* Sn2MgLa6S14 in P3: r2SCAN meta-GGA (remark: signs depend on the cell's orientation) second harmonic generation (SHG) coefficient d33 4.93 pm/V, second harmonic generation (SHG) coefficient d31 -4.43 pm/V, second harmonic generation (SHG) coefficient d22 0.34 pm/V, second harmonic generation (SHG) coefficient d11 -0.19 pm/V
* SrIn2P2 in R-3m: r2SCAN+SOC (remark: The undoped crystal's own electrons and holes change the coefficient by 10 μV/K or more up to 10¹⁸ per cm³ at 900 K, and the second set's often at heavier doping and lower temperature too. Those values hang on the gap, and on giving electrons and holes the same relaxation time. r2SCAN usually makes a gap too narrow. HSE06 gives these bands a gap of 0.95 eV) ratio of electrical conductivity to relaxation time at 600 K without doping 0.0020 ×10¹⁸ per Ω m s, ratio of electrical conductivity to relaxation time at 900 K without doping 0.042 ×10¹⁸ per Ω m s
* TiPdO4 in Cmmm, at 600 K: r2SCAN meta-GGA lattice thermal conductivity (k_L) 8.3 W/(m·K), phonon thermal conductivity of the isotopically pure crystal 8.3 W/(m·K), κ_L at 100 nm grain size 6.8 W/(m·K), lattice contribution to the thermal diffusivity 2.3 mm²/s, constant-volume heat capacity 3.61 MJ/(m³ K), anharmonic phonon linewidth as a percentage of phonon frequency (weighted by heat capacity) 6.0
* AlLaTe2 in Pm, at 300 K: r2SCAN+rVV10 cubic-to-harmonic force ratio in percent at classical thermal displacements 19, four-phonon scattering as a percentage of all scattering of heat-carrying phonons 8, percentage of κ_lat carried by phonon coherences 1
* MoNi4 in I4/m: r2SCAN meta-GGA energy below which phonons contribute half of the electrical resistivity at 77 K 21 meV
* Bi2SrO6 in P-31m, at 600 K: r2SCAN meta-GGA upper cut-off frequency enclosing 50% of the integrated spectral thermal conductivity κ(ω) 54 cm⁻¹, upper cut-off frequency enclosing 90% of the integrated spectral thermal conductivity κ(ω) 190 cm⁻¹
* Pd5ScAs in P4/mmm: r2SCAN meta-GGA (1/ρ)(dρ/dT) at 300 K 0.36 % per K, electrical resistivity at 77 K 2.9 μΩ cm, lowest 8 nm nanowire resistivity among the three axes at 300 K 49 μΩ cm, current-weighted electron mean free path at 300 K 24 nm, Drude lifetime τ_D at T = 300 K 30 fs, electronic thermal conductivity from the Wiedemann–Franz law at 300 K 43 W/(m·K)
* Zr(AsO4)F in C2/m: HSE06 hybrid DFT electronic part of the relative permittivity (ε_el) 3.29, optical index n 1.81, linear birefringence 0.051, electronic zero-frequency reflectivity R(0) 0.084, clamped-ion polarisability 9.39 Å³ per formula unit
* TaBiBa2O6 in R-3, hole transport: r2SCAN+SOC absolute Seebeck coefficient S(T = 600 K) at doping level N = 1e+18 cm⁻³ 597 μV K⁻¹, absolute Seebeck coefficient S(T = 600 K) at doping level N = 1e+19 cm⁻³ 400 μV K⁻¹, absolute Seebeck coefficient S(T = 600 K) at doping level N = 1e+20 cm⁻³ 214 μV K⁻¹, absolute Seebeck coefficient S(T = 600 K) at doping level N = 1e+21 cm⁻³ 82 μV K⁻¹
* BaCoN3 in C2/m: r2SCAN meta-GGA max. phonon frequency 1919 cm⁻¹, phonon band centre 398 cm⁻¹, θ_D (from mean phonon frequency) 763 K, width of the widest forbidden frequency range between phonon bands 1050 cm⁻¹, E_ZPE 74.0 meV/atom, specific heat capacity at constant volume c_V (T = 298 K) 0.397 J/g·K
* RhSbO4 in P2_1/c, at 300 K: r2SCAN meta-GGA lattice thermal conductivity (k_L) 23 W/(m·K), phonon thermal conductivity of the isotopically pure crystal 23 W/(m·K), κ_L at 100 nm grain size 15 W/(m·K), lattice contribution to the thermal diffusivity 8.6 mm²/s, constant-volume heat capacity 2.66 MJ/(m³ K), anharmonic phonon linewidth as a percentage of phonon frequency (weighted by heat capacity) 0.78
* ScYLa2S6 in P2_1/c: r2SCAN meta-GGA square root of the a-axis mean-square displacement of La at 298 K 0.106 Å, root-mean-square displacement of lanthanum atoms along b at 298 K 0.086 Å, √⟨u_c²⟩ of La at 298 K 0.111 Å, square root of the a-axis mean-square displacement of Y at 298 K 0.092 Å, root-mean-square displacement of yttrium atoms along b at 298 K 0.084 Å, √⟨u_c²⟩ of Y at 298 K 0.092 Å
* Ir4YB4 in P4_2/n, negative charge carriers (e⁻): HSE06+SOC absolute Seebeck coefficient S(T = 300 K) at doping level N = 1e+18 cm⁻³ 10 μV K⁻¹, absolute Seebeck coefficient S(T = 300 K) at doping level N = 1e+19 cm⁻³ 10 μV K⁻¹, absolute Seebeck coefficient S(T = 300 K) at doping level N = 1e+20 cm⁻³ 11 μV K⁻¹, absolute Seebeck coefficient S(T = 300 K) at doping level N = 1e+21 cm⁻³ 9 μV K⁻¹
* IrSbP in P21/c: r2SCAN+SOC (remark: The undoped crystal's own electrons and holes change the coefficient by 10 μV/K or more up to 10¹⁸ per cm³ at 900 K, and the second set's often at heavier doping and lower temperature too. Those values hang on the gap, and on giving electrons and holes the same relaxation time. r2SCAN usually makes a gap too narrow. HSE06 gives these bands a gap of 1.39 eV) intrinsic carrier concentration at 600 K 7.6e+15 per cm³, intrinsic carrier concentration at 900 K 5e+17 per cm³
* lanthanum oxyorthosilicate (La2SiO5) in C2/c: r2SCAN meta-GGA max. phonon frequency 1000 cm⁻¹, maximum ω_LO(Γ) 1000 cm⁻¹, phonon band centre 369 cm⁻¹, θ_D (from mean phonon frequency) 707 K, width of the widest forbidden frequency range between phonon bands 249 cm⁻¹, E_ZPE 68.5 meV/atom
* AgZn2InTe4 in I-42m, holes: HSE06+SOC absolute Seebeck coefficient S(T = 900 K) at doping level N = 1e+18 cm⁻³ 610 μV K⁻¹, absolute Seebeck coefficient S(T = 900 K) at doping level N = 1e+19 cm⁻³ 413 μV K⁻¹, absolute Seebeck coefficient S(T = 900 K) at doping level N = 1e+20 cm⁻³ 226 μV K⁻¹, absolute Seebeck coefficient S(T = 900 K) at doping level N = 1e+21 cm⁻³ 87 μV K⁻¹